rev-vdW-DF2 predicts that a 5-layer stack of InSe in AbbA BccB AbbA BccB AbbA stacking (stacking order: bottom → top, anions: uppercase) (remark: not checked against measurements) has an average electrostatic potential at the atoms of layer 2 relative to those of layer 1 (layers numbered from the bottom) of 11.1 mV, an average electrostatic potential at the atoms of layer 3 relative to those of layer 2 (layers numbered from the bottom) of 14.4 mV, an average electrostatic potential at the atoms of layer 4 relative to those of layer 3 (layers numbered from the bottom) of -14.4 mV and an average electrostatic potential at the atoms of layer 5 relative to those of layer 4 (layers numbered from the bottom) of -11.1 mV.
PBEsol predicts that Pca2_1 HfO2 with 12.5 cat.% Y filling consecutive cation layers one by one along the a axis and compensating V_O on 3.12% of O sites (σ = 0, Hf28Y4O62 simulation cell, monodomain, direction 1 = longest axis, direction 3 = +P defined from the fluorite structure) (remark: not checked against measurements) has a piezoelectric strain constant d33 of -2.1 pm/V, a piezoelectric strain constant d31 of 0.3 pm/V, a piezoelectric strain constant d32 of -2.7 pm/V, a piezoelectric strain constant d15 of -0.5 pm/V, a piezoelectric strain constant d24 of 10.7 pm/V and a film piezoelectric modulus d33,f under substrate clamping, along c of -2.85 pm/V.
HSE06-D3(BJ)//r²SCAN+rVV10 gives the reaction Al* + F* + Hhfac(g) → Al(hfac)* + HF(g) at a top Al atom (originally bonded to 4 F and 2 O) on amorphous-phase AlOF (1.39 nm² cell of a rebuilt version of the surface) (remark: not checked against measurements; a state may be metastable; one site of one small amorphous model) a reaction energy of ligand uptake of -0.26 eV.
PBE0-D3(BJ)//ωB97X-D3(BJ) predicts that the gas-phase dissociative ionization e⁻ + CoCl2(AsH3) → CoCl(AsH3)⁺ + Cl + 2 e⁻ (remark: not checked against measurements) has a 0 K thermochemical threshold energy of 11.09 eV.
r2SCAN predicts that AlRu (space group Pm-3m, cubic) (fully relaxed (123)[-1-11] shear deformation) (remark: past the first instability in r2SCAN) has a volumetric strain at a shear strain of 21% of 1.7 %, a volumetric strain at a shear strain of 24.5% of 2.2 %, a volumetric strain at a shear strain of 26.2% of 2.4 % and a volumetric strain at a shear strain of 28% of 2.7 %.
HSE06 on r²SCAN geometries predicts that an O atom (bonded to 1 In, 1 Ga and 1 Zn; to 1 In, 1 Ga and 2 Zn without the defect; 2.80 Å from the defect) at an O vacancy (charge 0; the missing O was bonded to 2 In and 1 Ga; nearest metals In at 1.5 Å, In at 2.0 Å, Ga at 2.9 Å, Ga at 3.2 Å and In at 3.2 Å) in amorphous InGaZnO4 of low density (5.53 g/cm³) (remark: such values missed their lab check; a learned potential made the glass) has a NQCC C_Q for ¹⁷O of 5.43 MHz.
ωB97M-V//ωB97X-D3(BJ) predicts that dissociative ionization of gas-phase RuHCl2 by electron impact to give RuCl2⁺ + H + 2e⁻ (remark: not checked against measurements) has a 0 K thermochemical threshold energy of 12.02 eV.
HSE06 (partly with r²SCAN force constants) + T-matrix and Boltzmann transport gives the Si_{N} defect in BN (space group F-43m, cubic) (charge state +2, 3 unpaired electrons, free-carrier scattering neglected) (remark: the same calculation in r2SCAN missed its lab check on dopants that give free carriers; the defect's scattering is probably a little low; leaves out scattering by the defect's spin or reorientation; from a small supercell, whose images affect the defect strongly) a defect concentration giving Δκ_L/κ_L,0 = −10% at 300 K of 4.7e+18 cm^-3 and a defect concentration giving Δκ_L/κ_L,0 = −50% at 300 K of 9.1e+19 cm^-3.